| formula | functional | remark | result |
|---|---|---|---|
| asymmetric 43.2° grain boundary (5 -8 4)/(-10 -2 1) (Σ35) in L12 Al3Lu | DFT (r2SCAN) | - | interfacial excess volume per unit area 0.47 Å; minimum Al-Al distance 2.46 Å; nearest-neighbor Al-Lu distance (shortest) 2.79 Å; minimum Lu-Lu distance 3.25 Å |
| asymmetric 40.5° grain boundary (5 -14 3)/(-5 -13 6) (Σ23) in fcc Rh | DFT (r2SCAN) | - | interfacial excess volume per unit area 0.36 Å; minimum Rh-Rh distance 2.33 Å |
| CsCl-type RuAl ($\bar{6}$ 6 5)/($\bar{7}$ 7 1) asymmetric tilt GB (θ = 24.7° about [110]) | DFT (r2SCAN) | - | interfacial excess volume per unit area 0.32 Å; minimum Al-Al distance 2.48 Å; nearest-neighbor Al-Ru distance (shortest) 2.32 Å; minimum Ru-Ru distance 2.33 Å |
| the asymmetric 90° grain boundary (1 0 0)/(0 1 0) in MnP-type NiSi | DFT (r2SCAN) | - | interfacial excess volume per unit area 0.09 Å; minimum Si-Si distance 2.49 Å; nearest-neighbor Si-Ni distance (shortest) 2.20 Å; minimum Ni-Ni distance 2.40 Å |
| asymmetric 52.2° grain boundary (5 -11 3)/(-5 -9 7) (Σ31) in fluorite NiSi2 | DFT (r2SCAN) | - | interfacial excess volume per unit area 0.34 Å; minimum Si-Si distance 2.30 Å; nearest-neighbor Si-Ni distance (shortest) 2.17 Å; minimum Ni-Ni distance 2.43 Å |
| asymmetric 45.0° grain boundary (4 -4 1)/(-1 -14 10) (Σ99) in CsCl-type NiAl | DFT (r2SCAN) | - | interfacial excess volume per unit area 0.37 Å; minimum Al-Al distance 2.54 Å; nearest-neighbor Al-Ni distance (shortest) 2.26 Å; minimum Ni-Ni distance 2.28 Å |
| the asymmetric 64° grain boundary (7 -5 10)/(3 -1 22) in C11b WSi2 | DFT (r2SCAN) | a lower structure may exist | interfacial excess volume per unit area 0.41 Å; minimum Si-Si distance 2.25 Å; nearest-neighbor Si-W distance (shortest) 2.38 Å; minimum W-W distance 2.98 Å |
| asymmetric 22.6° grain boundary (13 -11 3)/(7 13 -9) (Σ13) in bcc Mo | DFT (r2SCAN) | - | interfacial excess volume per unit area 0.21 Å; minimum Mo-Mo distance 2.45 Å |
| the asymmetric 33.3° tilt grain boundary about [111], (-1 7 -6)/(-2 3 -1) in fcc Cu | DFT (r2SCAN) | - | interfacial excess volume per unit area 0.20 Å; minimum Cu-Cu distance 2.30 Å |
| asymmetric 48.6° grain boundary (2 -5 0)/(-14 -1 8) (Σ87) in fluorite CoSi2 | DFT (r2SCAN) | without spin, though a magnetic state lies lower | interfacial excess volume per unit area 0.15 Å; minimum Si-Si distance 2.30 Å; nearest-neighbor Si-Co distance (shortest) 2.17 Å; minimum Co-Co distance 2.48 Å |
| Sc-rich antiphase domain boundary on (1 0 0), displacement 1/2[1 $\bar{1}$ 1], in CsCl-type ScAl | DFT (r2SCAN) | without spin, though a magnetic state lies lower | excess volume per area (against the perfect crystal with as many atoms) 0.63 Å; minimum Al-Al distance 3.37 Å; nearest-neighbor Al-Sc distance (shortest) 2.92 Å; minimum Sc-Sc distance 3.22 Å |
| asymmetric 33.6° grain boundary (-2 -13 5)/(-3 -3 2) (Σ33) in bcc Nb | DFT (r2SCAN) | - | interfacial excess volume per unit area 0.12 Å; minimum Nb-Nb distance 2.52 Å |